Computed values

When HfCp(NMe2)3 adsorbed on GaN(0001), with OH on three in four of the top Ga atoms and H2O on the rest (adsorbed without dissociation, 0.95/nm²) is calculated with r2SCAN+rVV10 (remark: the slab has an unscreened polarization field; the surface is metastable, as it has a lower form), the shortest hydrogen bond (O-H···N, from the surface's H to the acceptor) is 2.28 Å, the largest change in Hf-C bond length on adsorption is -0.055 Å, the largest change in Hf-N bond length on adsorption is 0.024 Å and the largest change in C-N bond length on adsorption is 0.011 Å.
When acetylacetone (enol) adsorbed on Si(111), with one OH on each top Si atom (coverage 0.87 per nm², intact) is calculated with r2SCAN+rVV10 (remark: an idealized termination), the shortest hydrogen bond (O-H···O, from the surface's H to the acceptor) is 1.74 Å and the largest change in O-H bond length on adsorption is -0.028 Å.